{"compound": "tetragonal VPt", "space_group": "P4/mmm, No. 123", "method": "PET-OMAD-S (machine-learned potential)", "VRH shear modulus G [GPa]": 155.5, "VRH-averaged elastic modulus E [GPa]": 387.5, "elastic stiffness c11 [GPa]": 533.3, "elastic stiffness c12 [GPa]": 79.38, "elastic stiffness c13 [GPa]": 160.5, "elastic stiffness c33 [GPa]": 422.6}
{"compound": "monoclinic silicon disulfide", "space_group": "Cc, No. 9", "method": "DFT (PBEsol)", "VRH shear modulus G [GPa]": 16.83, "VRH-averaged elastic modulus E [GPa]": 41.40, "Hill-averaged Poisson ratio": 0.230, "longitudinal acoustic velocity (polycrystalline average) [km/s]": 4.644, "shear sound speed (polycrystalline) [km/s]": 2.751}
{"compound": "tetragonal Ba3Li2Zn", "space_group": "P4/mmm, No. 123", "method": "PET-OMAD-S (machine-learned potential)", "VRH shear modulus G [GPa]": 9.30, "VRH-averaged elastic modulus E [GPa]": 22.48, "elastic stiffness c11 [GPa]": 23.29, "elastic stiffness c12 [GPa]": 7.69, "elastic stiffness c13 [GPa]": 7.29, "elastic stiffness c33 [GPa]": 24.69}
{"compound": "trigonal Cd2Pb2SSe3", "space_group": "P3m1, No. 156", "method": "SevenNet-0 (machine-learned potential)", "VRH shear modulus G [GPa]": 5.25, "VRH-averaged elastic modulus E [GPa]": 14.95, "elastic stiffness c11 [GPa]": 43.67, "elastic stiffness c12 [GPa]": 26.57, "elastic stiffness c13 [GPa]": 25.11, "elastic stiffness c33 [GPa]": 55.02}
{"compound": "tetragonal LiZn2ScO4", "space_group": "I-42m, No. 121", "method": "MACE-MPA-0 (machine-learned potential)", "VRH shear modulus G [GPa]": 38.98, "VRH-averaged elastic modulus E [GPa]": 103.6, "elastic stiffness c11 [GPa]": 126.8, "elastic stiffness c12 [GPa]": 85.75, "elastic stiffness c13 [GPa]": 86.20, "elastic stiffness c33 [GPa]": 136.2}
{"compound": "tetragonal CdPbP2", "space_group": "I-42d, No. 122", "method": "PET-OMat-S (machine-learned potential)", "VRH shear modulus G [GPa]": 21.12, "VRH-averaged elastic modulus E [GPa]": 55.23, "elastic stiffness c11 [GPa]": 64.33, "elastic stiffness c12 [GPa]": 39.42, "elastic stiffness c13 [GPa]": 39.47, "elastic stiffness c33 [GPa]": 65.48}
{"compound": "trigonal AgCuF6", "space_group": "P312, No. 149", "method": "DFT (PBEsol)", "VRH shear modulus G [GPa]": 32.50, "VRH-averaged elastic modulus E [GPa]": 84.22, "elastic stiffness c11 [GPa]": 93.64, "elastic stiffness c12 [GPa]": 43.19, "elastic stiffness c13 [GPa]": 58.37, "elastic stiffness c33 [GPa]": 125.5}
{"compound": "trigonal Mg3Pd4Al2", "space_group": "P-3m1, No. 164", "method": "PET-MAD-S 1.6 (machine-learned potential)", "VRH shear modulus G [GPa]": 41.91, "VRH-averaged elastic modulus E [GPa]": 111.3, "elastic stiffness c11 [GPa]": 187.1, "elastic stiffness c12 [GPa]": 89.82, "elastic stiffness c13 [GPa]": 55.86, "elastic stiffness c33 [GPa]": 191.4}